- Se (space group C2/m), at 1.5 GPa: PBE+D2 (remark: doubtful: it includes the strain energy of another functional's geometry) relative enthalpy ΔH vs. the P3121 polymorph 90.41 meV atom⁻¹
- AlSbO4 (space group C2221), at 1.5 GPa: GGA-PBE relative enthalpy ΔH vs. the P3121 polymorph 21.25 meV atom⁻¹
- BPO$_{4}$ (space group I$\bar{4}$), at 15 GPa: r²SCAN+D3(BJ) (remark: doubtful: it includes the strain energy of another functional's geometry) relative enthalpy ΔH vs. the P3121 polymorph 30.99 meV atom⁻¹
- SiO$_{2}$ (space group I4$_{1}$/amd), at 9 GPa: PBE+D3(BJ) (remark: doubtful: it includes the strain energy of another functional's geometry) relative enthalpy ΔH vs. the P3121 polymorph -10.06 meV atom⁻¹